Computed values

crystal	symmetry	functional	result
AlB4O6N	F-43m	DFT-r2SCAN	atomic volume 7.5 Å^3/atom
Zn2GeSe4	Fd-3m	DFT-r2SCAN	calculated Eg 0.00 eV
Nb2Br7F3	C2	r2SCAN+rVV10	crystallographic density Dx 3.93 g/cc; atomisation energy per atom 3.92 eV atom⁻¹
MnAlSb2O6	P1	r2SCAN+rVV10	max. atomic moment 3.22 Bohr magnetons; magnetisation μ0M 0.00 T; FM stabilisation energy against the most favourable competing order -15 meV per magnetic atom
Sr2YN2Cl	R-3m	DFT-r2SCAN	atomic volume 19.5 Å^3/atom
NaPt2IO8	C2/m	DFT-r2SCAN	magnetic moment per atom 0.03 μB per atom
CsZn4SbO7	P63mc	r2SCAN+rVV10	formation energy from the elements -1.73 eV atom⁻¹
MnOs	Pnma	DFT-r2SCAN	atomic volume 13.5 Å^3/atom
BaCl3	R-3m	DFT-PBE	max. atomic moment 0.33 Bohr magnetons; magnetisation μ0M 0.11 T; absolute DOS spin polarization at EF 100 %; FM stabilisation energy against the most favourable competing order 1 meV per magnetic atom
Hf4Ge2Te3	P63/mmc	r2SCAN+rVV10	crystallographic density Dx 9.56 g/cc; signed distance to the hull of all other phases (positive above) 64 meV/atom; atomisation energy per atom 5.53 eV atom⁻¹; density of states at the Fermi level 0.61 per eV per atom
NbOF3	Cmcm	DFT-r2SCAN	crystallographic density Dx 4.14 g/cc; signed distance to the hull of all other phases (positive above) -36 meV/atom; atomisation energy per atom 5.65 eV atom⁻¹
TiBr2	P-3m1	r2SCAN+rVV10	calculated smallest direct gap 0.95 eV